DFT results

Within r2SCAN+U, the (112) surface of Ba3VO5 (space group I4/mcm) is found to have a CO adsorption energy (ΔE_ads) at a cationic metal or metalloid center of -0.71 eV. A (001) slab of monoclinic Ba5Nb2O11 (space group #15) was studied in r²SCAN, where its CO adsorption energy (ΔE_ads) at a cationic metal or metalloid center equals -0.30 eV.